Simulation summary

[HSE06@PBE] In2GaAlO6 (P-6m2), +1.6% uniaxial strain along [0001], other dimensions held: calculated smallest direct gap = 3.306 eV
[DFT (LDA)] ordered Ca0.5Sr0.5HfO3 (P4/mmm, no. 123), P = 12 GPa: calculated smallest direct gap = 3.955 eV
[PBE0@PBE] ordered Sn0.5Si0.5O2 (P2_1, no. 4), -1.5% biaxial strain parallel to (010): calculated smallest direct gap = 5.147 eV
[LAK] ordered PbZr0.5Ti0.5O3 (P4/mmm, no. 123): calculated smallest direct gap = 2.218 eV
[r2SCAN+rVV10] Sb2Te2S (R3m): calculated smallest direct gap = 0.658 eV
[DFT-PBE] ordered MgS0.5Se0.25Te0.25 (P3m1, no. 156), -1.5% biaxial strain parallel to (0001): calculated smallest direct gap = 1.221 eV
[PBE+SOC] GaS, nanosheet, -0.75% in-plane uniaxial strain perpendicular to the shortest lattice vector: calculated smallest direct gap = 2.988 eV
[HSEsol] TiSiC2 (P6_3mc, no. 186), P = 12 GPa: calculated smallest direct gap = 1.553 eV
[HSE06@PBE] omeiite (OsAs2): calculated smallest direct gap = 1.554 eV
[HSE06@PBE] wurtzite CdS, under biaxial strain of +2% in the (10-10) plane, other dimensions fixed: calculated smallest direct gap = 1.966 eV [experiment: unstrained CdS (wurtzite, P63mc): band gap = 2.5 eV]
[hybrid DFT (HSE06)] CdCl2, nanosheet, +1% in-plane uniaxial strain perpendicular to the shortest lattice vector: calculated smallest direct gap = 5.265 eV
[rev-vdW-DF2] Sc2Ge2Te5 (P-3m1, no. 164): calculated smallest direct gap = 0.762 eV
[GW (G0W0@PBE)] MgCdSSe (P3m1), -2.4% biaxial strain in the (10-10) plane: calculated smallest direct gap = 2.336 eV
[hybrid DFT (HSE06)] ScBN2 (R3m, no. 160): calculated smallest direct gap = 3.903 eV
[hybrid DFT (HSE06)] ordered CdSe0.25S0.25Te0.5 (Pm, no. 6), -1.2% biaxial strain parallel to (001): calculated smallest direct gap = 0.693 eV
[hybrid DFT (HSE06)] SnSi4Ge11 (Pm), +2% biaxial strain in the (010) plane, other dimensions held: calculated smallest direct gap = 0.498 eV
[HSE06@PBE] Nb2O5 (Pmm2, no. 25), +1.5% biaxial strain parallel to (001): calculated smallest direct gap = 3.867 eV [experiment: unstrained Nb2O5 (orthorhombic, Pbam): band gap = 3.5 eV]
[DFT-PBE] ordered Sn0.25Ge0.25Si0.5O2 (P1, no. 1): calculated smallest direct gap = 2.923 eV
[GW (G0W0@PBE)] 3R-MoSe2 (R3m, no. 160), -1% biaxial strain parallel to (0001): calculated smallest direct gap = 2.041 eV [experiment: unstrained MoSe2 (P63/mmc): smallest direct gap = 1.55 eV (single crystal, 300 K, A exciton transition energy, exciton binding not added, piezoreflectance)]
[r2SCANh] zinc blende CdTe: calculated smallest direct gap = 1.793 eV [experiment: band gap = 1.5 eV (bulk)]
[mBJ] ordered YSc0.5Ga0.5N2 (R-3m, no. 166): calculated smallest direct gap = 2.251 eV
[GW (G0W0@PBE)] BaO (P4/nmm, no. 129): calculated smallest direct gap = 3.982 eV [experiment: BaO (NaCl type, Fm-3m): smallest direct gap = 3.98 eV (single crystal, 2 K, direct gap at X point)]
[PBE0] ordered Sr0.5Ca0.5TiO3 (Cmcm, no. 63): calculated smallest direct gap = 4.219 eV
[DFT-PBE] chalcopyrite CuInS2 (remark: doubtful: the gap is so narrow that the bands may be crossed or inverted): calculated smallest direct gap = 0.050 eV [experiment: band gap = 1.55 eV (chalcopyrite)]